Computed values

1. CsLiHgF₆ [P3m1, No. 156]: mTASK (remark: doubtful: the average over energy may be far from the value at the Fermi level itself, and can even change the other way) density of states within about 0.2 eV of the Fermi level 0.952 states/eV per atom
2. BaCa₂Sb₂ [P-3m1, No. 164]: PBEsol on HSE06 bands with spin–orbit coupling electron mobility at 300 K (mean over directions) 46.75 cm²/(V s), electron mobility at 300 K (in the basal plane) 53.85 cm²/(V s), electron mobility at 300 K (along c) 32.54 cm²/(V s), hole mobility at 300 K (mean over directions) 24.27 cm²/(V s), hole mobility at 300 K (in the basal plane) 15.16 cm²/(V s), hole mobility at 300 K (along c) 42.48 cm²/(V s)
3. In3GaP3As [Cm], -2.4% biaxial strain in the (001) plane: DFT-HSE06 volume 24.2 Å³/atom
4. CsCl-type ruthenium monoaluminide, +4.5% shear, axes [001] and [110]: DFT-HSE06 (remark: without LO-TO splitting) highest zone-center phonon 350 cm-1
5. Au₂In₂Sb [P-3m1, No. 164], uniaxial strain ∥ [11-20]: -3%: PET-OMAD-S (machine-learned potential) energy relative to the unstrained cell 0.971 meV/atom, uniaxial stress, positive in tension -0.373 GPa
6. ordered Ge₁.₅Sn₁.₅C [R3m, No. 160]: optB88-vdW (remark: doubtful: it includes the strain energy of another functional's geometry) formation energy 0.46 eV/atom
7. CaZn₂Al [R-3m, No. 166]: DFT-HSE06 (remark: doubtful: it includes the strain energy of another functional's geometry) formation energy -0.17 eV/atom
8. Y₂ZnAl [P4/mmm, No. 123]: DFT-r2SCAN formation energy -0.45 eV/atom
9. niobium monotelluride [P6₃/mmc, No. 194]: DFT-HSE06 volume 21.0 Å³/atom
10. Ta₂VN₃ [P-62c, No. 190]: DFT-HSE06 density of states within about 0.4 eV of the Fermi level 0.143 states/eV per atom, shear modulus (Hill average) 196.2 GPa, Young's modulus (Hill average) 489.4 GPa, elastic constant C11 562.9 GPa, elastic constant C12 234.6 GPa, elastic constant C13 149.7 GPa
11. half-Heusler VCoGe: DFT-HSE06 (remark: without LO-TO splitting) highest zone-center phonon 309 cm-1
12. Ti₃CuZn₂ [P4/mmm, No. 123]: DFT-HSE06 density of states within about 0.2 eV of the Fermi level 0.476 states/eV per atom, spin polarisation near the Fermi level 6.88 %, largest spin moment on one atom 0.827 μB
13. ordered InP₀.₈Sb₀.₂ [I-4, No. 82], at the lattice parameters of In₅As₄Sb: PET-OMat-S (machine-learned potential) (remark: without LO-TO splitting) highest zone-center phonon 274 cm-1
14. HfPd2Si2 [I4/mmm]: PET-OMAD-S (machine-learned potential) volume 15.3 Å³/atom
15. Cs2PdH6 [Fm-3m]: DFT-PBEsol lowest optical phonon at the zone centre (negative if imaginary) 56.94 cm⁻¹, mean electronic relative permittivity 2.901, long-wavelength refractive index (mean over directions) 1.703, birefringence (extraordinary less ordinary index) 0.000
16. RbPSSe₂ [Immm, No. 71]: PET-OMAD-S (machine-learned potential) shear modulus (Hill average) 4.04 GPa, Young's modulus (Hill average) 10.71 GPa, Poisson's ratio (Hill average) 0.325, longitudinal speed of sound in a polycrystal 2.111 km/s, transverse speed of sound in a polycrystal 1.075 km/s, elastic Debye temperature 116.6 K
17. CsRb₂Au₃Bi₂ [R-3m, No. 166]: DFT-PBEsol bulk modulus 19 GPa
18. Zn₂Cd₄SeTe₅ [P3m1, No. 156], +3% biaxial strain in (0001), no Poisson relaxation: DFT-r2SCAN (remark: without LO-TO splitting) highest zone-center phonon 207 cm-1
19. MgRuAgSi [F-43m, No. 216]: DFT-PBEsol bulk modulus 151 GPa
20. Ca₂ZrSnN₄ [P2/m, No. 10], 4 GPa: DFT-PBEsol lowest optical phonon at the zone centre (negative if imaginary) 103.8 cm⁻¹
21. SrIrAs [P6₃/mmc, No. 194]: DFT-HSE06 elastic constant C33 102.2 GPa, elastic constant C44 28.23 GPa, Poisson's ratio (Hill average) 0.317, longitudinal speed of sound in a polycrystal 4.082 km/s, transverse speed of sound in a polycrystal 2.114 km/s, elastic Debye temperature 247.0 K
22. V₂Ir₃Sn [P4/mmm, No. 123]: DFT-r2SCAN density 14.95 g/cm³, mean distance to the nearest neighbour 2.672 Å, lattice constant a 2.832 Å, lattice constant c 11.04 Å, mean distance from the Sn site to its 12 nearest neighbours 2.853 Å
23. AgCuAl2S4 [I-42m]: DFT (LDA) electron effective mass 0.21 m_e
24. BaTiP₂ [R-3m, No. 166]: DFT-HSE06 elastic constant C33 157.7 GPa, elastic constant C44 60.21 GPa, Poisson's ratio (Hill average) 0.262, longitudinal speed of sound in a polycrystal 5.402 km/s, transverse speed of sound in a polycrystal 3.067 km/s, elastic Debye temperature 359.7 K